## rutile GeO2 [P42/mnm], (001) surface, 7.2 Å film
DFT (PBE) results
E_vac − E_CBM: 6.4 eV

## GeBi2S2Te2 [R3m], sheet, 1 layer
HSEsol results
remark: doubtful
E_vac − E_VBM: 6.1 eV

## alpha-Tb, (0001)-oriented surface, film 5.6 angstroms in thickness
DFT (LDA) results
remark: doubtful: it includes the strain energy of another functional's geometry
E_surf: 1.1 J m⁻²

## In4ScAlAs4N2 [P3m1]
PET-MAD-S 1.6 (machine-learned potential) results
single-crystal elastic constant C44: 19.56 GPa
highest phonon frequency at q = 0 for the cell used in the calculation: 706.1 cm-1
excess enthalpy over a mechanical mixture of P3m1 In4ScAlN6 and P3m1 In4ScAlAs6: 172.8 meV per atom

## Ca2Mn3O8 [C2/m, No. 12], Cr_Mn defect (site 2 of 2), 1 of 6 replaced
AM05 results
remark: doubtful
computed widest gap in the density of states around EF: 0.219 eV

## W2AlN [P63/mmc], neutral W-on-Al antisite, 32-atom cell, from the pure elements
DFT (PBEsol) results
ΔEf: 1.2 eV

## Hf2Zr2CN3 [R-3m, No. 166]
DFT (PBE) results
N(E) within ~0.4 eV of EF: 0.289 states/eV per atom

## Zr3CN [R-3, No. 148], neutral C_i defect, 30-atom simulation cell
r2SCAN+D3(BJ)-ATM results
N(E) within ~0.4 eV of EF: 0.484 states/eV per atom

## As4S2Se2BrCl3 [Pm]
PBE+D3(BJ) results
volume per atom: 23 Å³/atom

## CdSiCl6 [R3, No. 146], free-standing 2D crystal, 1-layer
DFT (LDA) results
computed band gap Eg: 3.6 eV

## SnGeSi [C2/m, No. 12], (100)-oriented surface, 18.7 Å thick hydrogen-passivated film
DFT (PBE) results
computed smallest direct gap: 0.368 eV

## ordered Ge0.5Si0.5O2 [Pmn2_1, No. 31], (100)-oriented surface, film 7.0 angstroms in thickness
DFT (PBE) results
remark: doubtful: it includes the strain energy of another functional's geometry
E_surf: 2.2 J m⁻²

## In3Al3PAs5 [P3m1, No. 156], neutral As_In defect (site 3 of 3), 36-site supercell, all Δμ = 0 relative to the elemental phases
DFT (PBE) results
ΔEf: 1.3 eV

## CoFe, (001)-oriented film, ~8 Å thick ({110} of the parent cubic lattice)
DFT (PBEsol) results
unit-cell edge length a: 2.792 Å
b: 3.949 Å
avg. NN distance rNN: 2.378 Å
z_max − z_min of the atomic positions: 6.010 Å

## Al5GaP3As3 [Cm, No. 8]
DFT (PBEsol) results
hole effective mass mh* harmonically averaged over directions: 0.271 m0
modulus of rigidity (Hill average): 43.30 GPa
VRH Young's modulus: 109.8 GPa
highest phonon frequency at q = 0 for the cell used in the calculation: 418.4 cm-1
excess enthalpy over a mechanical mixture of R3m Al2PAs and R3m Ga2PAs: 4.709 meV per atom
Poisson's ratio from the Hill-averaged bulk and shear moduli: 0.267

## MgSiO3, (100) film, about 12 Å thick (on the ordered crystal's own axes), with S for the outermost O
r2SCAN+D3(BJ) results
E_vac − E_VBM: 6.1 eV

## Mo2S3Se [P3m1], As substituting for S (site 3 of 3), 1 in 12
PET-OMat-S+D3(BJ) (machine-learned potential) results
ΔE_sub: 1.6 eV

## ScCrO3 [R3c, No. 161]
DFT (PBE) results
unit-cell edge length a: 5.198 Å
unit-cell parameter c: 13.84 Å

## Au [Im-3m], (110) surface, 11.5 Å film
EAM (force field) results
E_surf: 1.0 J m⁻²
observed: Au (Fm-3m): mean surface energy 1.35 J/m² (solid-vapor)

## Mg3SSe2 [I-4m2, No. 119]
DFT (r2SCAN) results
unit-cell edge length a: 4.135 Å
unit-cell parameter c: 17.49 Å

## LiHS [Pmc2_1, No. 26], neutral V_H defect (site 1 of 2), 24-site supercell, all Δμ = 0 relative to the elemental phases
SevenNet-0 (machine-learned potential) results
ΔEf: 1.2 eV

## Bi2Te3 [R-3m, No. 166], neutral Bi_i defect, 35-atom supercell at -2.25% equibiaxial strain parallel to (0001), Bi-rich growth conditions
PBE+D3(BJ) results
ΔEf: 3.0 eV

## In3Ga2AlSb6 [P3m1, No. 156], Pb_In defect (site 3 of 3), 1 of 9 replaced
MACE-MPA-0 (machine-learned potential) results
ΔE_sub: 0.7 eV

## rock-salt SrS [Fm-3m, No. 225], (001)-oriented surface, film 17.9 angstroms in thickness
PBE+D3(BJ) results
E_surf: 0.6 J m⁻²